We ran HISS on a (010) slab of V2CuGa (P21/m) (7.8 Å film) and found that its mean density of states in a window of roughly ±0.2 eV centred on E_F is 0.461 states/eV per atom.